Calculated properties

Formula & Space group & System & Functional & Remark & Work function φ [eV] \\
\hline
Ni$_{2}$Cu & No. 141 & (001) face, film 10.5 angstroms in thickness & HSE06 hybrid DFT & doubtful & 4.12 \\
LaIr$_{2}$Al$_{2}$ & - & (100)-oriented slab, thickness: approx. 8 Å, indexing: ordered cell, substitution: Cd for outermost Al & r2SCAN meta-GGA & - & 4.00 \\
orthorhombic perovskite NaOsO$_{3}$ & - & (100) face, film 8.0 angstroms in thickness & HSEsol+SOC & - & 5.03 \\
MoPtNi$_{2}$ & No. 139 & (100) face, film 9.3 angstroms in thickness & DFT-LDA & - & 5.19 \\
CoNiB & No. 43 & (010) face, film 6.9 angstroms in thickness & DFT (PBEsol) & - & 5.38 \\
La$_{4}$YSe$_{5}$ & No. 87 & (001) face, film 11.9 angstroms in thickness & DFT (PBEsol) & - & 2.53 \\
Ta3Nb5 & P4/mmm & (110) surface, 6.9 Å film & r2SCAN meta-GGA & - & 4.69 \\
Zr$_{3}$N$_{2}$ & No. 71 & (010) face, film 9.0 angstroms in thickness & DFT (PBEsol) & - & 3.15 \\
LaIrSn & No. 189 & (10$\bar{1}$0) face, film 12.9 angstroms in thickness & r2SCAN+SOC & - & 2.77 \\
In2Au2Sn & P21/m & (010) surface, 4.7 Å film & DFT-LDA & - & 4.42 \\
HfTiGe & I4/mmm & (001) surface, 14.7 Å film & HSE06 hybrid DFT & - & 3.34 \\
ScTa$_{2}$Ga$_{4}$ & - & (101)-oriented slab, roughly 13 angstroms thick, using the ordered phase's crystallographic axes & r2SCAN meta-GGA & - & 4.58 \\
TiIn2 & Cmmm & (010) surface, 13.1 Å film & HSEsol+SOC & doubtful & 4.04 \\
Ca4La & R-3m & (11-20) surface, 3.8 Å film & vdW-DF-C09 & - & 1.60 \\
MgGa$_{12}$ & No. 204 & (001) face, film 7.7 angstroms in thickness & DFT (PBEsol) & - & 4.05 \\
Ca$_{5}$PdAg$_{4}$ & No. 123 & (101) face, film 10.6 angstroms in thickness & optB88-vdW & - & 3.29 \\
NbRh & No. 11 & (001) face, film 9.7 angstroms in thickness & r2SCAN meta-GGA & - & 4.06 \\
TiNb$_{2}$Mn$_{3}$ & No. 123 & (110) face, film 6.4 angstroms in thickness & AM05 & - & 4.16 \\
Sc$_{6}$RuP$_{2}$ & No. 189 & (10$\bar{1}$0) face, film 6.2 angstroms in thickness & HSEsol+SOC & - & 2.88 \\
MgPtGa3 & I4mm & (100) surface, 7.6 Å film & WC & - & 3.84 \\
Mg4Bi2N & I4/mmm & (100) surface, 8.7 Å film & DFT (PBEsol) & - & 4.12 \\
Ta$_{5}$NbMo$_{6}$ & No. 71 & (001) face, film 6.8 angstroms in thickness & HSE12s & - & 4.81 \\
Ca$_{4}$Se$_{3}$ & No. 166 & (11$\bar{2}$0) face, film 10.3 angstroms in thickness & SG4 & - & 2.47 \\
SrRh$_{2}$Zn & - & (11$\bar{2}$0)-oriented slab, thickness: approx. 11 Å, indexing: ordered cell, substitution: Co for outermost Rh & DFT (PBEsol) & - & 3.67 \\
CaIrNiP$_{2}$ & No. 119 & (100) face, film 3.9 angstroms in thickness & TM & - & 3.84 \\
Y$_{3}$RhGa$_{3}$Sn$_{2}$ & - & (10$\bar{1}$0)-oriented slab, thickness: approx. 12 Å, indexing: ordered cell, substitution: Ge for outermost Sn & HSE12s & - & 3.18 \\
Cu$_{2}$SiSe$_{3}$ & No. 9 & (010) face, film 5.8 angstroms in thickness & r2SCAN meta-GGA & doubtful & 5.40 \\
ScAuIn & - & (11$\bar{2}$0)-oriented slab, approximately 9 Å thick, with Ga on the outermost In sites & r2SCAN meta-GGA & - & 4.30 \\
CaMgIn & P4/nmm & (100) surface, 17.8 Å film & r2SCAN meta-GGA & - & 3.28 \\
HfTi$_{2}$V$_{2}$N$_{5}$ & No. 139 & (110) face, film 8.5 angstroms in thickness & r2SCAN meta-GGA & - & 2.77 \\
TaNbN & No. 164 & (11$\bar{2}$0) face, film 9.3 angstroms in thickness & HSE06 hybrid DFT & - & 3.56 \\
MgRu$_{2}$Al$_{3}$ & - & (110)-oriented slab, thickness: approx. 9 Å, indexing: ordered cell, substitution: Ga for outermost Al & HSE06 hybrid DFT & - & 4.35 \\